When the neutral calcium self-interstitial in Pd6YCa (#187) (24-atom supercell, referenced to the pure elements) is calculated with HSE06 (remark: doubtful: it includes the strain energy of another functional's geometry), the ΔEf is 3.34 eV.
We ran PET-MAD-S 1.6 (machine-learned potential) on a neutral Se vacancy in Li2RaGeSe4 (I-42m) (32-atom cell, from the pure elements) and found that its ΔEf is 2.14 eV.
When the neutral tin self-interstitial in Sn4Ni2Pd (#166) (28-atom supercell, referenced to the pure elements) is calculated with r²SCAN+rVV10 (remark: doubtful), the ΔEf is 1.50 eV.
When the neutral calcium vacancy in MgCaP (#139) (30-atom supercell, referenced to the pure elements) is calculated with LDA (remark: doubtful: it includes the strain energy of another functional's geometry), the ΔEf is 2.79 eV.
We ran GGA-PBEsol on neutral antisite bismuth on the arsenic sublattice in Sc4AsSb2Bi (#10) (32-atom supercell, referenced to the pure elements) and found that its ΔEf is 1.19 eV.
We ran HSE06 on the neutral thallium vacancy in TlRbS (#12) (36-atom supercell, referenced to the pure elements) (remark: doubtful: it includes the strain energy of another functional's geometry) and found that its ΔEf is 1.48 eV.
We ran HSE06 on the neutral gold vacancy in SnGaAuZr (#47) (32-atom supercell, referenced to the pure elements) (remark: doubtful: it includes the strain energy of another functional's geometry) and found that its ΔEf is 1.07 eV.
When the neutral indium vacancy in AlIn2Sc3N6 (#10) (24-atom supercell, referenced to the pure elements) is calculated with PET-OMat-S (machine-learned potential), the ΔEf is 3.71 eV.
We ran GGA-PBEsol on the neutral hydrogen interstitial in K2SiAs2 (#72) (30-atom supercell, referenced to the pure elements) and found that its ΔEf is 1.17 eV.
We ran r²SCAN on the neutral phosphorus vacancy (site 2 of 6) in Ga4P3As (#6) (32-atom supercell, referenced to the pure elements) and found that its ΔEf is 3.48 eV.
We ran r²SCAN on neutral antisite cobalt on the aluminum sublattice in Al3CuCoRhHf3 (#174) (27-atom supercell, referenced to the pure elements) (remark: doubtful: the cells may be in different spin or electronic states, so their differences needn't come from the stated change) and found that its ΔEf is 1.06 eV.
When neutral antisite aluminum on the titanium sublattice in Al5Ti2 (#2) (Al-rich case, periodic cell with 28 atoms) is calculated with GGA-PBEsol, the ΔEf is -0.53 eV.
We ran GGA-PBEsol on the neutral boron interstitial in Bi3Sn3Cu4Au2 (#156) (36-atom supercell, referenced to the pure elements) (remark: doubtful) and found that its ΔEf is 2.25 eV.
We ran MACE-MPA-0 (machine-learned potential) on a neutral S vacancy (next to 2 Sn and 1 W) in a sheet of TaW2SnS8 (36-atom cell, from the pure elements) and found that its ΔEf is 0.69 eV.
When a neutral H interstitial in CdZn4SSe4 (I-4m2) (30-atom cell, from the pure elements) is calculated with r²SCAN, the ΔEf is 2.43 eV.
We ran rVV10 on the neutral molybdenum self-interstitial in Mo2TiWS8 (#25) (24-atom supercell, referenced to the pure elements) (remark: doubtful: the cells may differ in a second way, such as a distortion that only some of them made, so their differences needn't come from the stated change) and found that its ΔEf is 0.38 eV.